formula & symmetry & system & theory & cell volume per atom [Å³ per atom] \\
\hline
cobalt palladium arsenide CoPd$_{3}$As$_{2}$ & No. 189 & - & r²SCAN & 14.5 \\
ZrSbAs & No. 63 & - & r²SCAN+rVV10 & 20.9 \\
lithium iron oxide LiFe$_{2}$O$_{3}$ & No. 52 & - & r²SCAN+U & 11.3 \\
Li2IrTeSe5 & P1 & - & r²SCAN & 23.7 \\
AuGeSe$_{3}$ & No. 12 & - & r²SCAN+rVV10 & 26.2 \\
MoAgSi2 & P4/nmm & no spin & r²SCAN & 14.6 \\
magnesium scandium titanium sulfide MgScTiS$_{4}$ & No. 74 & - & r²SCAN & 20.8 \\
magnesium niobium oxide Mg$_{3}$NbO$_{5}$ & No. 1 & non-spin-polarized & r²SCAN & 10.4 \\
GaBiCaB$_{2}$O$_{7}$ & No. 35 & - & r²SCAN & 11.0 \\
K2Ba2SCl4 & Cmc21 & - & r²SCAN & 33.6 \\
neodymium iron telluride NdFeTe$_{3}$ & No. 63 & - & r²SCAN+rVV10 & 32.1 \\
Ag$_{4}$TeO$_{5}$ & No. 87 & - & r²SCANh & 13.8 \\
GaHg$_{5}$P$_{2}$O & No. 129 & - & r²SCAN+rVV10 & 20.7 \\
cubic double perovskite RuGdBa$_{2}$O$_{6}$ & - & - & r²SCAN & 14.9 \\
Mn3Ga2Ge & Amm2 & - & r²SCAN & 16.2 \\
FeRhIn$_{6}$ intermetallic & No. 31 & - & GGA-PBEsol & 21.1 \\
terbium thulium osmium telluride TbTm$_{4}$OsTe$_{4}$ & No. 8 & - & r²SCAN+rVV10 & 28.1 \\
RuMn$_{3}$BaF$_{11}$ & P6$_{3}$ & - & r²SCAN & 14.1 \\
Er2Al3N5 & Cmc21 & no spin & r²SCAN & 12.4 \\
yttrium scandium hafnium selenide YScHfSe$_{5}$ & No. 70 & - & r²SCAN+rVV10 & 26.4 \\
aluminum rhodium oxide Al$_{2}$RhO$_{5}$ & No. 2 & - & r²SCAN & 10.3 \\
Li2Cr2B4O9(OH)3 & P1 & - & r²SCAN+U & 7.3 \\
indium aluminum tin nitride InAlSn$_{3}$N$_{4}$ & No. 156 & - & r²SCAN+rVV10 & 18.5 \\
HfPtIn intermetallic & No. 216 & - & r²SCAN & 21.5 \\
copper cadmium oxide Cu$_{2}$Cd$_{2}$O$_{5}$ & No. 15 & - & r²SCAN & 12.6 \\
BiCoGaO6 & P312 & - & r²SCAN+U+rVV10 & 10.5 \\
Zn4As2Se & P4/mmm & - & r²SCAN+rVV10 & 24.4 \\
copper gallium oxide Cu$_{3}$GaO$_{6}$ & No. 12 & - & r²SCAN+rVV10 & 10.0 \\
MnRu$_{3}$ intermetallic & No. 59 & - & r²SCAN & 13.4 \\
InSbO$_{3}$ & No. 76 & - & r²SCAN+rVV10 & 15.5 \\
manganese zirconium nitride MnZr$_{3}$N$_{5}$ & No. 12 & - & r²SCAN & 13.3 \\
TaScO$_{3}$S & No. 129 & - & r²SCAN+rVV10 & 11.6 \\